Task: estimate the Tersoff (force field) result for Si<sub>11</sub>Ge (C2, #5).
Answer: B<sub>0</sub> 49 GPa

Task: estimate the r2SCAN meta-GGA result for CoNi5 (P-6m2).
Answer: B<sub>0</sub> 219 GPa